| compound | case | functional | remark | result |
|---|---|---|---|---|
| 5-layer stack of MoS2 in AbA CaC AbA BcB CaC stacking | registry given bottom first, anions in caps | DFT-LDA | not checked against measurements; the LDA lacks long-range dispersion | interlayer binding energy (per interface) 12.59 meV/Å² |
| a bilayer of α-In2Se3 (fourfold side down) on α-In2Se3 (fourfold side up) in AcBbA BcCaB stacking | under a vertical pressure of 8 GPa, sites lettered from the bottom, anions in capitals | HSE06 on r2SCAN+rVV10 geometries | not checked against measurements; a layer's own planes slip at some shifts, so it may keep its form only by symmetry; the stacking is a saddle in r2SCAN+rVV10 once the layers' own planes may shear; rough at this method's coarser settings | mean electrostatic potential at the upper layer's atoms minus the lower's 15.7 mV |
| bare TiSi2(001) in the C54 phase | reaction MoO2Cl2 → MoO2Cl* + Cl* at a full inhibitor layer of ethanol (bound by EtOH → C2H5O* + H*; 5.1 per nm²), 1.57 nm² supercell, gas pressure 10 Pa | transition-state theory on optB88-vdW//r2SCAN+rVV10 | not checked against measurements; from a constrained structure, not a true saddle; the product can fall back, so it assumes a further step that takes 1 s; the slab has a lower form; the top may be a constrained point on the way into the layer; with estimated vibrations | log10 of the net rate per site in s⁻¹, ignoring competing reactions (250 °C) -2.4; log10 of the net rate per site in s⁻¹, ignoring competing reactions (400 °C) -5.0; log10 of the net rate per site in s⁻¹, ignoring competing reactions (550 °C) -6.6 |
| MeSH adsorbed on fluorinated monoclinic HfO2(-111), with 18.3 F per nm² | undissociated, 0.76 molecules/nm² | rev-vdW-DF2//r2SCAN+rVV10 | not checked against measurements; the surface is metastable, as it has a lower form; a bond of the surface opens | adsorption energy (negative if bound) -0.74 eV |